{"compound": "CaMg2PAs", "space_group": "P3m1", "system": "neutral Mg vacancy (next to 1 As and 3 P), 30-atom cell", "method": "PBEsol", "remark": "doubtful", "total magnetic moment per cell [μB]": 0.290, "largest local spin magnetic moment μ_spin [μB]": 0.023}
{"compound": "Ag2SO3", "space_group": "P21/c, No. 14", "system": "(001) surface plane, film thickness 14.1 Å", "experiment": "bulk Ag2SO3 (P21/c): optical gap = 3.31 eV (powder, UV-vis diffuse reflectance)", "method": "HSE12", "calculated band gap [eV]": 4.12}
{"compound": "SrMoF6", "space_group": "I4/m", "system": "(110) surface, 4.3 Å film", "method": "r2SCAN", "calculated band gap [eV]": 0.58}
{"compound": "CdHg3Zn2S6", "space_group": "P3m1, No. 156", "system": "neutral sulfur-site vacancy (V_S) (site 1 of 6), calculated in a cell of 36 atoms", "method": "HSE06", "average outward displacement of the defect's nearest neighbors [Å]": -0.325, "maximum atomic displacement in the host lattice [Å]": 0.570}
{"compound": "CrClBr2", "space_group": "C2/m", "system": "sheet, 2 layers", "method": "HLE17", "net spin moment [μB/atom]": 0.75}
{"compound": "ScTiHf2Pd12", "space_group": "I4/mmm, No. 139", "method": "SCAN", "remark": "doubtful: it includes the strain energy of another functional's geometry", "formation enthalpy [eV per atom]": -0.89}
{"compound": "ScPt5P", "space_group": "P4/mmm, No. 123", "method": "r²SCAN+SOC", "near-Fermi-level density of states (DOS, window half-width ≈ 0.4 eV) [states/eV per atom]": 0.223}
{"compound": "CaYSe2F", "space_group": "P4/nmm, No. 129", "system": "(100) surface plane, film thickness 5.9 Å", "method": "PET-MAD-S 1.6 (machine-learned potential)", "remark": "doubtful: the cell's symmetry or starting geometry may have kept it from a lower structure", "surface energy σ [J m⁻²]": 0.91}
{"compound": "Ca2Ni3CuSi2", "space_group": "P3m1", "system": "(11-20) surface, 7.9 Å film", "method": "r2SCAN", "remark": "doubtful", "near-Fermi-level density of states (DOS, window half-width ≈ 0.2 eV) [states/eV per atom]": 0.641}
{"compound": "ordered Ga0.2Al0.8P0.4Sb0.4As0.2", "space_group": "C2, No. 5", "method": "HSE06", "mixing enthalpy with respect to Imm2 GaAl4P2As3 and Imm2 GaAl4P2Sb3 [meV atom⁻¹]": 12.70}
{"compound": "MnGe4Se5", "space_group": "I4, No. 79", "system": "(110) surface plane, film thickness 12.3 Å", "method": "PBEsol", "IP [eV]": 4.29}
{"compound": "ordered AlP0.4Sb0.6", "space_group": "R3m, No. 160", "method": "PET-OMat-S+D3(BJ) (machine-learned potential)", "bulk modulus B [GPa]": 62}